Computed values

At the harmonic transition-state theory on RPBE//rev-vdW-DF2 level, the elementary step RuH(PF2)(PF3)* + * → RuH(PF2)* + PF3* on Ru(0001) (remark: an earlier saddle may be higher) shows a log10(k_f/s⁻¹) at 200 °C of 5.4, a log10(k_f/s⁻¹) at 300 °C of 6.7, a log10(k_f/s⁻¹) at 400 °C of 7.6 and a log10 of the reverse rate constant in s⁻¹ at 300 °C, per site at unit coverages of 5.7. According to rev-vdW-DF2, Al(CH3)-covered W(110) (lateral cell area: 1.14 nm²) has a work function Φ at 0.9 nm⁻² of 4.88 eV, an average QTAIM (Bader) charge per adsorbate at 0.9 nm⁻² of 0.72 e, a work function Φ at 5.3 nm⁻² of 4.73 eV, an average QTAIM (Bader) charge per adsorbate at 5.3 nm⁻² of 0.71 e, a work function Φ at 7.0 nm⁻² of 4.79 eV and an average QTAIM (Bader) charge per adsorbate at 7.0 nm⁻² of 0.72 e. According to r2SCAN+rVV10, HfF4 on the TiN(111) surface passivated by 1 ML of oxygen in the next nitrogen lattice sites, a third of it O-H groups and the rest bare O (molecularly adsorbed at 1.08 per nm²) (remark: an idealized termination) has an adsorbate net charge from Bader analysis of -0.05 e and a ΔΦ of 1.67 eV. At the r2SCAN+rVV10 level, BCl3 adsorbed on OH-terminated amorphous InGaZnO4 (6.9 OH nm⁻²) (molecularly adsorbed at 0.86 per nm²) (remark: one small patch, and a learned potential made the glass; the surface is metastable, as it has a lower form; a bond of the surface opens) shows a shortest Cl-Zn bond length between adsorbate and surface of 2.42 Å, a shortest B-O bond length between adsorbate and surface of 1.37 Å, a d_min(H···Cl) for O-H···Cl hydrogen bonds donated by the surface of 2.30 Å and a largest change in d(B–Cl) from the free to the adsorbed molecule of 0.270 Å. At the harmonic transition-state theory on RPBE//rev-vdW-DF2 level, the transformation of surface-bound Ta(NH)I into surface-bound Ta(HI)N on the nitrogen-terminated (10-11) face of epsilon-TaN (remark: only an estimate, as no saddle converged) shows a log10(k_f/s⁻¹) at 200 °C of -13.5, a log10(k_f/s⁻¹) at 300 °C of -8.8, a log10(k_f/s⁻¹) at 400 °C of -5.5 and a lg(k_rev/s⁻¹) at 300 °C of 10.0. At the r2SCAN+rVV10 level, the etch step *Pt + *OH + HF(g) → *Pt-F + H2O(g) (HF turning OH into H2O; once the site has reacted with 1 HF) on Pt(111), with a quarter layer of O in fcc hollows (2×2) (1.07 nm² cell) (remark: its electronic state is in doubt) shows a length of the newly formed Pt-F bond in the product of 1.95 Å. According to r2SCAN ΔSCF, an O atom (of a hydroxyl; neighbours Zn at 1.91 Å (which has 4 O), Ga at 1.98 Å (5 O), Zn at 2.46 Å (5 O); H at 0.995 Å; 1.0 Å from the defect) at interstitial H (charge -1; as a hydroxyl; nearest metals Zn at 2.3 Å, Zn at 2.4 Å, Ga at 2.7 Å, Zn at 2.7 Å and Ga at 2.7 Å) in amorphous In-Ga-Zn-O (In:Ga:Zn = 2:2:1) (remark: a learned potential made the glass; the structure isn't a minimum in HSE06; metals trap two of the electrons, and in HSE06 such forms are almost never as stable as charge +1; without the cell's charged background, about 0.2 eV higher per unit of positive charge) has an E_B(O 1s) − ⟨E_B(O 1s, defect-free film)⟩ of 0.55 eV. According to RPBE, an ordinary Si-Si bond near the interface between SiO2 and Si(001) (model 3) (1.6 Å into the Si from interface 1, total charge 0, reaction: Si-Si + H2O → Si-OH + H-Si) (remark: one path at one site in one model; may include a change elsewhere in the stack; not checked against measurements) has a relative energy of the initial state (zero: separated neutral site and H2O gas molecule) of 0.76 eV, an E_TS relative to neutral site + H2O(g) of 3.71 eV and a final-state energy, E_FS, with the bare neutral site and H2O in the gas phase as the energy zero of 0.62 eV.